Simulation summary

Compound & Symmetry & Case & Method & Remark & Result \\
\hline
Ga$_{4}$Zr$_{3}$HfSb$_{4}$ & I4mm & - & r2SCAN & - & E$_{form}$ -0.47 eV per atom \\
LaAg2GeSi & I4mm & - & LDA & - & volume per atom 19.2 Å3/atom \\
ZnCa$_{2}$O$_{2}$Br$_{2}$ & C2/m & - & OFR2 & - & volume per atom 18.9 Å3/atom \\
ordered WS$_{0.25}$Se$_{1.75}$ & P3m1 & - & rVV10 & - & E$_{form}$ -0.26 eV per atom \\
Mg3ZnO4 & Cmmm & - & r2SCAN & - & maximum first-shell O–neighbour separation r$_{max}$ 2.133 Å \\
CuTaGe & P4/nmm & - & r2SCAN & - & ρ$_{0}$ × λ (∥ c) 33.69 10⁻¹⁶ Ω m² \\
Ta$_{2}$SrS$_{4}$O$_{2}$ & C2 & - & PBEsol & doubtful: the cell and its end members may not have kept one structure & enthalpy of mixing ΔH$_{mix}$ from the P-31m end members SrTa$_{2}$O$_{6}$ and SrTa$_{2}$S$_{6}$ -7.389 meV/atom \\
ZnCdN12 & P1 & - & r2SCAN & doubtful & hole eff. mass (directional harmonic avg.) 3.048 m_0 \\
Pt$_{2}$HfLaGe$_{2}$ & P-3m1 & - & HSE06 & - & E$_{form}$ -1.17 eV per atom \\
Al$_{3}$PdAg$_{2}$Zr$_{3}$ & P-62m & - & PBEsol & - & N(E) within ~0.2 eV of E$_{F}$ 0.522 states/eV per atom; Voigt–Reuss–Hill shear modulus 61.80 GPa; Young's modulus (Voigt–Reuss–Hill average) 160.4 GPa; elastic tensor component C$_{11}$ 198.7 GPa; elastic tensor component C$_{12}$ 86.71 GPa; elastic tensor component C$_{13}$ 108.1 GPa \\
Pb$_{3}$Sn$_{2}$Si$_{3}$ & Cmm2 & -0.5% (001) biaxial strain & r²SCAN+rVV10 & - & N(E) within ~0.2 eV of E$_{F}$ 0.129 states/eV per atom \\
MoP & P-6m2 & - & PET-OMAD-S (machine-learned potential) & - & E$_{form}$ -0.76 eV per atom \\